First-principles data

Compound, Symmetry, System, Theory, Remark, Result
GeO2 on Ge(111), -, O atom (bonded to 2 Ge at 1.72 to 1.79 Å with an angle of 138°; 3.4 Å from the defect's centre; 0.5 Å into the amorphous GeO2 from the interface) at a Ge dangling bond (backed by three Ge) (charge -1; 0.5 Å into the Ge from the interface) in a stack, HSE06 ΔSCF, atoms' shifts narrowly missed their lab check; one small model of the interface, oxygen 1s binding energy minus its average over the interior of the amorphous GeO₂ lacking the defect -1.27 eV
"TiO₂(101) (anatase), bare", -, "reaction NH3 → NH2* + H* (dissociative adsorption), slab area 1.16 nm² per cell", r2SCAN+rVV10, -, "Δμ (outward, per cell), adsorbed products minus pre-step surface 0.31 e Å"
α-cristobalite SiO2(101) with 4.9 single silanols per nm², -, "loss peak (mostly the C-H stretch of CH bonded to two C and Ru) in the infrared difference spectrum (after less before, reacting groups only, field normal to the surface, 20 cm-1 line width) of the step O-Ru(EtCp)* + N2H4 → O-Ru(NHNH2)* + EtCpH (earlier: Ru(EtCp)(dmpd) binds at O-H and loses dmpd as Hdmpd; dmpd = 2,4-dimethylpentadienyl), 1.6 nm² cell", r2SCAN+rVV10, not checked against measurements; the product may have lower forms, "magnitude of the negative IR difference peak per cell, as the intensity of one line of equal height 2.4 km/mol"
the gas-phase addition MoOCl3 + Si2H6 → Mo(SiH3O)(SiH3)Cl3, -, -, ωB97X-D3(BJ), -, "ΔS_r(T = 298 K, P = 1 bar) -156.2 J/(mol K); zero-point vibrational energy contribution to the heat of reaction 8.6 kJ mol⁻¹"
hexagonal lanthanum oxide, -, "nitrogen-silicon pair (N_O–Si_La), charge +3, at a 4-fold site of O, C1 symmetry, local vibrational mode: the 5th highest of 5, shared by the defect's N and Si", r2SCAN, -, mode kinetic energy fraction on the defect N 0.60; mode kinetic energy fraction on the defect Si 0.24; proportion of the vibrational mode's kinetic energy carried by an O neighbour 1.63 Å away from the Si of the defect (greater share of 2 such neighbours) 0.04; fractional contribution to the kinetic energy of the mode from one oxygen atom located 1.37 Å from the defect nitrogen 0.04; proportion of the vibrational mode's kinetic energy carried by an O neighbour 1.63 Å away from the Si of the defect (lesser share of 2 such neighbours) 0.04; tilt of the defect N atom's oscillation direction away from the c-axis 76 deg
monoclinic ZrO2, P21/c, "N on O's site, on the O site with 3 Zr neighbours at a mean 2.09 Å, net spin 0 μB at charge +1 and 1 μB at charge 0", DD-r2SCAN, one charge is never the lowest (negative U); a lower electronic state was found; one vibration describes it poorly; from an extrapolated curve; such values missed their lab check, dimensionless Huang–Rhys coupling constant S for the defect relaxing in charge state 0 from its charge +1 geometry 100
the aqueous cleavage of the Hf-O bond of Hf(OH)3-OSi(OH)3 (a cluster model of a silicate of Hf) by HF, -, "3 further explicit waters, etchant at 1 mol/L, a path on which the metal first binds the new group", PBE0-D3(BJ)/SMD//B3LYP-D4, "this method missed its lab check; the change with temperature is unreliable; the metal has fewer neighbors than in many solids, so may react far more easily than its film; the metal may hold too few waters; ωB97M-V's barriers on metals are below measured ones; forms with a further bridge, which can be much lower, were left out", log10 of the Eyring rate constant per bond (s⁻¹) at 80 °C and 1 M etchant 3.8
bare Ru(0001) surface, -, "band of the rock of CH3 bonded to Ru and Si (mixed with the rock of CH3 bonded to Si; the highest in wavenumber of 3 such; one mode per cell) at the reacting site before the step SiMe3* → SiMe2* + Me* (earlier: SiMe3(NMe2) dissociates at its bond to NMe2), supercell cross-section 1.0 nm²", rev-vdW-DF2, such values missed their lab check in r2SCAN+rVV10, ω_harm 812 cm^-1
4H-silicon carbide, -, "carbon-scandium pair (C_Si–Sc_Si), 4H polytype, charge 0, spin 1/2, on the hexagonal site of Si and the quasi-cubic site of Si, about Cs symmetry, nucleus: C with 3 Si at 1.86 to 1.87 Å, with the most spin", r2SCAN on HSE06 geometries, in a test radical the isotropic part was over 25% off the all-electron value, "¹³C isotropic hyperfine parameter a_iso 141 MHz; dipolar part of the ¹³C hyperfine interaction, (A∥ − A_iso)/2 61.6 MHz"
amorphous phase of In-Ga-Zn-O with 1:4:1 cation stoichiometry, -, "O atom (bonded to 2 Ga and 1 Zn; 2.28 Å from the defect) at an O vacancy with one H 3.1 Å away (charge -1; as H on metal; the missing O was bonded to 3 Ga; the metals nearest to the vacant site are Ga at 1.6 Å, Ga at 2.3 Å, Ga at 2.6 Å, Ga at 3.0 Å and Zn at 3.2 Å)", LAK on r2SCAN geometries, "such values missed their lab check; a learned potential made the glass; it may ionize in a larger cell; metals trap two of the electrons, and in HSE06 such forms are almost never as stable as charge +1; includes a lasting rearrangement of the glass", C_Q(¹⁷O) 4.79 MHz
α-alumina, "R3̄c, #167", "germanium-hafnium pair (Ge_Al–Hf_Al), charge -2, atom: Al with 3 O at 1.79 Å, 2.5 Å from the defect", r2SCAN ΔSCF, "such values missed their lab check, which had only other elements", "Al 2p XPS chemical shift relative to the defect-free host -1.36 eV; Al 2p BE shift due to initial-state effects, relative to the perfect lattice -0.88 eV; ΔE_B(Al 2p) due to final-state effects (vs. the pristine host) -0.48 eV"
MoCl₅ adsorbed on Cl-terminated Ge(100)-(2×1) with one Cl per dimer atom, -, "molecular adsorbate, areal density 0.78 nm⁻²", r2SCAN+rVV10, -, "Q_Bader(adsorbate), net 0.00 e; adsorption-induced vacuum level shift 0.16 eV; size of the Hirshfeld-partitioned spin moment on the adsorbed species 1.00 μ_B"
reaction CoCp2(g) + 2 Si2Cl6(g) + H2(g) → CoSi(s) + 3 SiCl4(g) + 2 CpH(g), -, -, r2SCAN+rVV10//rev-vdW-DF2, "this method missed its lab check, putting depositions too far uphill", ΔE_rxn (electronic) -1.61 eV; reaction free energy at 200 °C with each gas at 1 bar -2.10 eV; reaction free energy at 300 °C with each gas at 1 bar -2.21 eV; reaction free energy at 400 °C with each gas at 1 bar -2.32 eV
ordered Hf₀.₅Zr₀.₅O₂, "Pc, #7", "scandium incorporated on the hafnium sublattice, polar orthorhombic phase, Hf and Zr in alternate (001) planes, charge +1, spin 1, about C1 symmetry, nucleus: O with 2 Hf at 2.02 to 2.23 Å and 1 Zr at 2.17 Å, 2.56 Å from the atom with the most spin", HSE06, "a lower, rearranged state exists", ¹⁷O A_iso -7.78 MHz; electron–nuclear dipolar coupling constant T for ¹⁷O (A∥ = A_iso + 2T) -7.95 MHz; ¹⁷O nuclear quadrupole coupling e²Qq/h 1.97 MHz; asymmetry of the EFG tensor 0.87; net unpaired spin inside the atomic Voronoi polyhedron 0.091 electrons; s contribution to the site's PAW-sphere spin magnetisation 0.003 electrons
zinc-blende GeSi, F-43m, "interstitial Cr, ordered model, charge +1, 5 unpaired electrons", HSE06 (partly with r2SCAN force constants) + T-matrix, "not checked against measurements; leaves out scattering by the defect's spin or reorientation; the real, disordered material conducts heat much less well", lowest phonon scattering resonance frequency (sharp or broad) from phase-shift analysis 4.7 THz
wurtzite GaN containing 4.17 at.% iron relative to total cations, -, "zero stress, one Ga₄₆Fe₂N₄₈ special quasirandom structure (SQS)", HSE06, this method missed its lab check, theoretical VBM–CBM gap (counting any defect levels) 3.09 eV
amorphous In-Ga mixed oxide with a molar In-to-Ga ratio of 3:1, -, "In atom (bonded to 6 O; 3.15 Å from the defect) at interstitial H (charge +1; as a hydroxyl; nearest metals In at 2.4 Å, In at 2.4 Å, In at 2.8 Å, In at 2.9 Å and In at 2.9 Å)", r2SCAN, "such values missed their lab check, which had only other elements; a learned potential made the glass", QCC C_Q for In-115 -281 MHz; asymmetry η_Q of the quadrupole coupling tensor 0.89
Si2N2O, Cmc21, "Ni on Si's site, charge 0, spin 2, about C1 symmetry, nucleus: N with 2 Si at 1.69 Å and 1 Ni at 1.85 Å, 1.85 Å from the atom with the most spin", HSE06, -, p-orbital spin population in the atom's PAW sphere 0.188 electrons
a-InGaZnO₄ (6.9 OH/nm²), -, "band of the umbrella of CH3 bonded to N (mixed with the antisymmetric deformation of CH3 bonded to Si; 2 modes per cell) at the reacting site before the step O-H* + O-SiMe2(NMe2)* → (O)2SiMe2* + HNMe2 (earlier: SiMe2(NMe2)2 binds at O-H and loses NMe2 as HNMe2), supercell cross-section 1.2 nm²", r2SCAN+rVV10, "not checked against measurements; one small patch, and a learned potential made the glass", I_IR per cell (E ⊥ surface) 1.1 km/mol
polar o-Hf₀.₅Zr₀.₅O₂ with 12.5% of the cations replaced by Ti, -, "(111) film, +2% epitaxial strain, one Hf₁₄Zr₁₄Ti₄O₆₄ SQS supercell", LDA, not checked against measurements, unit-cell dimension a 5.237 angstrom; b 4.984 angstrom; unit-cell dimension along the c axis 5.017 angstrom
amorphous phase of In-Ga-Zn-O with 3:2:1 cation stoichiometry, -, "O atom (bonded to 2 In, 1 Ga and 1 Zn; 2.75 Å from the defect) at an O vacancy holding one H (charge -1; as H on metal; the missing O was bonded to 2 In, 1 Ga and 1 Zn; nearest metals Ga at 1.6 Å, In at 2.1 Å, In at 2.2 Å, Zn at 2.9 Å and Zn at 3.0 Å)", r2SCAN, "not checked against measurements; a learned potential made the glass; it may ionize in a larger cell; metals trap two of the electrons, and in HSE06 such forms are almost never as stable as charge +1; without the cell's charged background, about 0.2 eV higher per unit of positive charge; with the core hole its sign may differ", "initial-state ΔBE(O 1s) vs. the O mean in the defect-free film 0.06 eV; initial-state contribution to the O 1s binding energy shift, referenced to the same atom with no defect present 0.03 eV"
antimony telluride, "R3̄m, #166", "tetradymite structure, uniaxial tensile stress along [21̄1̄0]", r2SCAN+rVV10, -, smallest Christoffel matrix eigenvalue ρv² over all directions at 5% tensile strain 11.3 GPa
a parallel bilayer of MgCl2 on ZrS2 in AbC AbC stacking, -, "sites lettered from the bottom, anions in capitals, strained to a common lattice", HSE06 on r2SCAN+rVV10 geometries, not checked against measurements, vacuum-aligned VBM at Γ (upper-side vacuum) -7.003 eV; share of the VBM partial charge density in layer 1 from the bottom 100 %; share of the VBM partial charge density in layer 2 from the bottom 0.00 %; conduction band minimum at M relative to the top vacuum level -5.061 eV; layer 1 character of the conduction-band minimum (bottom layer = 1) 100 %; layer 2 character of the conduction-band minimum (bottom layer = 1) 0.00 %
clean (0001) surface of β-Si₃N₄, -, "surface N atom (bonded to 3 Si; 0.4 Å below the adsorbate-free surface's top heavy atom; N-Si 1.72 to 1.90 Å; one of 2 alike) beside reacted SF6 (split into F2S (on N) and 4 × F (on Si)), surface coverage 0.67 nm⁻²", PBEsol ΔSCF on r2SCAN+rVV10 geometries, "its lab check passed, but had no case like this; the surface is metastable, as it has a lower form; other products may be lower", "N 1s BE (vs. E_vac of the adsorbate-free surface, one-point calibration to experiment) 402.60 eV; XPS chemical shift of N 1s from the substrate component -0.21 eV"
gold, "Fm3̄m, #225", titanium substitutional, r2SCAN, -, Bader charge on Ti 1.63 e; Ti magnetic moment 0.82 μ_B; defect relaxation volume -0.8 Å3; shortest titanium-gold distance 2.86 angstrom
platinum, "Fm3̄m, #225", "Pt-site Ag impurity at the edge dislocation (b = 1/2⟨110⟩), 1/2⟨110⟩(111) slip system, dislocation line along ⟨112⟩, one defect every 9.6 Å along the dislocation", PBEsol, -, "Ag nearest-neighbour distance in bulk 2.78 angstrom; net charge on the silver atom from Löwdin population analysis, in the bulk 0.44 e"
reaction IrCp(CO)2* → Ir(CO)2* + (Cp)* on Ir(111) precovered with 5.0 O per nm², -, cell cross-section 1.61 nm^2, RPBE//rev-vdW-DF2, DFT didn't follow the whole path, "E_a,app (from the gas-phase reactant) 0.01 eV; E_TS(covered) − E_TS(clean), both relative to the gas phase 0.94 eV"
AlPd, "P2₁3, #198", O at a vacancy of Pd near Pd on Al's site, RPBE, not checked against measurements, formation energy relative to that of interstitial O next to a vacancy of Al -0.39 eV
wurtzite gallium nitride, -, "aluminum-iron pair (Al_Ga–Fe_Ga), total spin moment of 5 μB in the 0 charge state and 4 μB in the -1 charge state", HISS, this method missed its lab check, (0/−) charge transition level above the VBM 2.74 eV; (0/−) charge transition level below the CBM 1.32 eV
reactant complex of the gas-phase abstraction Mo((CH3)3CN)2Cl2 + CH3 → Mo((CH3)3CN)2Cl + CH3Cl, -, multiplicity: doublet, ωB97M-V//ωB97X-D3(BJ), not checked against measurements, enthalpy at 298 K with respect to the infinitely separated reactants -5.7 kJ mol⁻¹
acac dissociation from adsorbed Al(C₂H₅)(acac) on Al-terminated Ni₂Al₃(101̄1), -, acac: acetylacetonate, r2SCAN+rVV10//rev-vdW-DF2, the same calculation in rev-vdW-DF2 missed its lab check, activation energy (E_a) relative to the adsorbed reactant state 1.44 eV
diamond cubic silicon, -, "bismuth-sulfur pair (Bi_Si–S_Si), ground-state configuration in each charge state", r2SCAN, -, "lowest principal value of the force dipole tensor at defect charge q = 0 (positive when it dilates the crystal) 4.8 eV; P_2 (q = 0), elastic dipole tensor eigenvalue with P_1 ≤ P_2 ≤ P_3 (positive for expansion) 4.8 eV; largest eigenvalue of the defect force-dipole tensor at charge 0 (positive when the defect expands the lattice) 13.5 eV"